Calculated properties

Q: What does GGA-PBE give for Nb1 Pt1 Se2 Te2 (space group #10)?
A: The mean atomic volume is 26.8 Å³/atom.

Task: estimate the r²SCAN result for Ru3Al2 (space group P-6m2).
Answer: crystal density 7.690 g/cm³, average nearest-neighbor distance ⟨d_NN⟩ 2.413 Å, cell parameter a 4.216 Å, length of lattice vector c 5.011 Å and average Al-site bond length (first coordination sphere) 2.593 Å

Q: What does LDA give for Ga4P3Sb (space group Amm2) (on the lattice of Ga4P3As) (remark: without LO-TO splitting)?
A: The maximum zone-center phonon frequency (no LO-TO splitting) is 394 cm-1.

Q: What does GGA-PBEsol give for Ni2GeSi (space group Pmn21) (+1% biaxial strain in the (001) plane)?
A: The cell parameter a is 3.396 Å, the lattice parameter b is 5.310 Å, the length of lattice vector c is 5.585 Å, the crystal density is 7.192 g/cm³, the average nearest-neighbor distance ⟨d_NN⟩ is 2.303 Å and the shortest bond length from Si to its first coordination sphere is 2.261 Å.

Q: What does r²SCAN give for A15 Cr₃Ge (uniaxial strain ε = -3% along [110])?
A: The average DOS within approximately ±0.2 eV of the Fermi level is 0.703 states/eV per atom, the energy difference ΔE with respect to the unstrained lattice is 12.64 meV atom⁻¹ and the uniaxial normal stress (compression negative) is -11.69 GPa.

Task: estimate the LDA result for Cd2 S1 Se1 (space group #166).
Answer: average DOS within approximately ±0.2 eV of the Fermi level 0.283 states/eV per atom and mean Fermi velocity ⟨v_F⟩ 3.228 10⁵ m/s

Task: estimate the RPBE result for K1 Li1 O6 Ta2 (space group #146) (at a pressure of 3 GPa).
Answer: calculated minimum direct band gap 3.085 eV

Task: estimate the HSE06@PBE result for Cs2Ge2Cl3Br3 (space group P-4m2) (on the lattice of Cs2Sn2Cl3Br3).
Answer: calculated minimum direct band gap 2.191 eV